| crystal | case | method | remark | result |
|---|---|---|---|---|
| amorphous 1:3:6 indium-gallium-zinc oxide | Zn atom (bonded to 4 O at 1.88 to 2.02 Å), sample 4, generated by quenching, no defect introduced | r2SCAN with semicore states | such values missed their lab check; a learned potential made the glass | ⁶⁷Zn quadrupolar coupling constant C_Q 13.8 MHz |
| amorphous SiO2 with 4.1 OH per nm² | C atom (in C2H6Si; bonded to 3 H and Si; one of 2 alike) of the adsorbed product of the step O-H* + O-SiMe2(NMe2)* → (O)2SiMe2* + HNMe2 (earlier: SiMe2(NMe2)2 binds at O-H and loses NMe2 as HNMe2), coverage 0.69 per nm² | r2SCAN ΔSCF on r2SCAN+rVV10 geometries | its lab check passed, but had no case like this; one small patch, and a learned potential made the glass; the surface is metastable, as it has a lower form; the product may have lower forms | C 1s XPS binding energy referred to the vacuum level of the surface before adsorption and calibrated to a single measured peak 290.11 eV |